Simulation summary

GeBiSbTe4, sheet by SCAN+rVV10 (remark: doubtful) → ionization energy 5.28 eV
BaIrPtO₆ (barium iridium platinum oxide) [P312, #149] by HSE06 hybrid DFT → computed energy gap 1.05 eV
dititanium carbide [P3̄m1, #164] by HSE06 hybrid DFT → average DOS within approximately ±0.2 eV of the Fermi level 0.435 states/eV per atom, Fermi-surface average of vF 3.900 10⁵ m/s
lithium hexafluoroplumbate(IV) [R3, #146] by PBEsol+D3 → electron band mass 1.04 mₑ
ZnGa₂GeO₆ [R3, #146] by DFT-LDA → computed Eg^dir 2.527 eV
intermetallic Fe₄PtPd₃ [P4/mmm, #123] by r2SCAN meta-GGA → net magnetic moment μ 1.75 μ_B/atom
Sr₂RhCoSi₂ (strontium rhodium cobalt silicide) [P4̄m2, #115], biaxial ε∥ = +2.4%, (001) plane by PET-OMat-S (machine-learned potential) → energy relative to the unstrained structure 3.224 meV/atom, average of the two in-plane principal stresses (tension taken as positive) 2.461 GPa
intermetallic Hf₆Co₄Cu₅Au [Amm2, #38], at 12 GPa by DFT-LDA → average DOS within approximately ±0.4 eV of the Fermi level 0.691 states/eV per atom
Cd5HgS5Te [P3m1], at 4 GPa by DFT (PBEsol) → computed energy gap 0.00 eV
Cs3RbOI2 [Immm], -1% biaxial strain in the (001) plane by PET-OMat-S (machine-learned potential) → energy relative to the unstrained structure 0.643 meV/atom, average of the two in-plane principal stresses (tension taken as positive) -0.222 GPa
ordered CdSe₀.₂₅S₀.₂₅Te₀.₅ [Aem2, #39] by optPBE-vdW → electron band mass 0.05 mₑ
Au₅SnAs₂ (gold tin arsenide) [Immm, #71] by HSE12s → average DOS within approximately ±0.2 eV of the Fermi level 0.285 states/eV per atom